## Zr3N (space group R-3c)
DFT (r2SCAN) results
total magnetic moment per atom: 0.00 μB/atom

## MoTe2(0001) [P63/mmc]/CaAl4O7(100) [C2/c]
r2SCAN+rVV10 with HSE06 band edges results
VBO (MoTe2 − CaAl4O7): 1.89 eV
CBO (MoTe2 − CaAl4O7): -2.78 eV